Compound  System  Theory  Remark  Result
perfect crystal of hcp Ru  strained in tension perpendicular to (30$\bar{3}$1) at 0 K, lateral lattice vectors frozen, shear not allowed, minimal cell and hence no slip, tensile stress > 0  RPBE  -  σ$_{nn}$(ε = 18%) 43.1 GPa; σ$_{nn}$(ε = 19.5%) 43.3 GPa; σ$_{nn}$(ε = 20.25%) 43.2 GPa; σ$_{nn}$(ε = 21%) 43.1 GPa; σ$_{nn}$(ε = 24%) 41.7 GPa; σ$_{nn}$(ε = 27%) 39.6 GPa
Pb replacing Cu at the Σ5 [001](310) symmetrical tilt boundary of fcc Cu  areal density of 1 Pb per 0.20 nm² of interface, extension normal to the interface at 0 K, in-plane cell vectors frozen, 40-site bicrystal, minimum width 3.6 Å, interfaces 12 Å apart, strain relative to the Pb-free bicrystal length, tensile stress positive  r2SCAN  not fully relaxed  σ$_{nn}$(ε = 24%) 7.3 GPa
Σ5 (310)[001] symmetric tilt grain boundary in CsCl-type NiAl  extension normal to the interface at 0 K, in-plane cell vectors frozen, 112-site bicrystal, minimum width 5.7 Å, interfaces 13 Å apart, 450 eV kinetic energy cutoff, strain relative to the solute-free bicrystal length, tensile stress positive  RPBE  -  σ$_{nn}$(ε = 15.75%) 12.3 GPa; σ$_{nn}$(ε = 16.5%) 12.8 GPa
perfect crystal of C11b MoSi2  strained in tension perpendicular to (103) at 0 K, lateral lattice vectors frozen, shear not allowed, minimal cell and hence no slip, tensile stress > 0  RPBE  -  σ$_{nn}$(ε = 18%) 36.6 GPa; σ$_{nn}$(ε = 18.75%) 36.6 GPa; σ$_{nn}$(ε = 19.5%) 36.4 GPa; σ$_{nn}$(ε = 21%) 35.7 GPa; σ$_{nn}$(ε = 24%) 33.6 GPa; σ$_{nn}$(ε = 27%) 30.8 GPa
perfect crystal of fluorite CoSi2  strained in tension perpendicular to (111) at 0 K, lateral lattice vectors frozen, shear not allowed, minimal cell and hence no slip, tensile stress > 0  r2SCAN  -  σ$_{nn}$(ε = 36%) 39.6 GPa; σ$_{nn}$(ε = 39%) 39.7 GPa; σ$_{nn}$(ε = 39.75%) 39.7 GPa; σ$_{nn}$(ε = 40.5%) 39.5 GPa; σ$_{nn}$(ε = 42%) 39.3 GPa; σ$_{nn}$(ε = 45%) 38.7 GPa
fcc Al with Bi in place of Al at its Σ7 (321)[1̄11] symmetric tilt grain boundary  52-site bicrystal, 4.9 Å wide at its narrowest, GBs every 14 Å, one Bi atom per 0.30 nm² of GB, strained along the GB normal at 0 K with lateral lattice constants fixed, ε = 0 at the pristine bicrystal length, positive = tensile  RPBE  not fully relaxed; a rearranged structure's, as it has already given way in part  σ$_{nn}$(ε = 24%) 3.9 GPa
a perfect crystal of CsCl-type RuAl  pulled normal to (111) at 0 K with the lateral lattice held and no shear, in its smallest cell, which allows no slip, tension positive  RPBE  -  σ$_{nn}$(ε = 0%) -0.1 GPa; σ$_{nn}$(ε = 3%) 9.1 GPa; σ$_{nn}$(ε = 6%) 15.9 GPa; σ$_{nn}$(ε = 9%) 20.8 GPa; σ$_{nn}$(ε = 12%) 24.1 GPa; σ$_{nn}$(ε = 15%) 26.2 GPa
(112)[1-10] symmetric tilt grain boundary in C11b WSi2  extension normal to the interface at 0 K, in-plane cell vectors frozen, 42-site bicrystal, minimum width 4.5 Å, interfaces 14 Å apart, 450 eV kinetic energy cutoff, strain relative to the solute-free bicrystal length, tensile stress positive  PBEsol  not fully relaxed  σ$_{nn}$(ε = 14.25%) 18.2 GPa; σ$_{nn}$(ε = 15%) 18.1 GPa
interstitial oxygen impurity at the Σ9 (114)[1$\bar{1}$0] symmetric tilt grain boundary in body-centred cubic tungsten  areal density of 1 O per 0.21 nm² of interface, extension normal to the interface at 0 K, in-plane cell vectors frozen, 34-site bicrystal, minimum width 4.5 Å, interfaces 13 Å apart, strain relative to the O-free bicrystal length, tensile stress positive  r2SCAN  not fully relaxed  σ$_{nn}$(ε = 18%) 16.3 GPa; σ$_{nn}$(ε = 21%) 17.1 GPa
Σ9 (221)[1$\bar{1}$0] symmetric tilt grain boundary in fcc Au  extension normal to the interface at 0 K, in-plane cell vectors frozen, 76-site bicrystal, minimum width 5.8 Å, interfaces 13 Å apart, 450 eV kinetic energy cutoff, strain relative to the solute-free bicrystal length, tensile stress positive  r2SCAN  -  σ$_{nn}$(ε = 0%) 0.4 GPa; σ$_{nn}$(ε = 3%) 4.4 GPa; σ$_{nn}$(ε = 6%) 7.0 GPa; σ$_{nn}$(ε = 9%) 8.1 GPa; σ$_{nn}$(ε = 9.75%) 8.3 GPa; σ$_{nn}$(ε = 10.5%) 6.5 GPa